Simulation summary

Within DFT-r2SCAN, Mg2Ga2O5 [C2] is found to have a calculated least direct gap of 3.33 eV. ordered Rb₀.₂₅K₀.₅Li₀.₂₅Ge₀.₇₅Si₀.₂₅ [P2₁2₁2₁] was studied in DFT-HSE06, where its calculated least direct gap equals 1.82 eV and its calculated band gap with spin-orbit coupling equals 1.79 eV. Within r2SCAN+U, SrCoO2F [P21] (no spin) is found to have a calculated least direct gap of 3.04 eV. Within r2SCAN+U, CuBO₃ [R3̄c] is found to have a calculated least direct gap of 1.19 eV. LaZnO₂ [P3̄m1] was studied in DFT-r2SCAN, where its calculated least direct gap equals 1.86 eV. La₂SiO₄ [R3̄m] was studied in DFT-r2SCAN, where its calculated least direct gap equals 1.67 eV. Within r2SCAN+rVV10, PtSi₂As₄ [R3̄] is found to have a calculated least direct gap of 1.14 eV. Within r2SCAN+rVV10, SbBSeS₃ [P1] is found to have a calculated least direct gap of 0.41 eV.